Calculated properties

Within r2SCAN+rVV10, CsCaICl2 (space group Cmcm) is found to have a conduction-band effective mass of 0.81 m0.